r2SCAN+rVV10 run on graphene-supported Re_3 cluster, before reaction with the surface (remark: this method missed its lab check; the flat form isn't level) finished: energy of the heaped or upright form less the flat-lying form = -0.83 eV
DFT (PBEsol) run on 6-atom Cu cluster on Ru(0001), with a full layer of H in fcc hollows, before reaction with the surface (remark: the same calculation in r2SCAN+rVV10 missed its lab check) finished: energy of the heaped or upright form less the flat-lying form = 0.08 eV